Computed values

DFT (r2SCAN) run on monoclinic HfO2 (space group P21/c), Ca on Hf's site next to Ca on Hf's site (remark: the host may rearrange around Ca_Hf–Ca_Hf(-2); the host may rearrange around Ca_Hf(0)) finished: complex binding energy (energy released on pairing) for Ca_{Hf}′′ + Ca_{Hf}^× -> (Ca_{Hf}–Ca_{Hf})′′ = 0.91 eV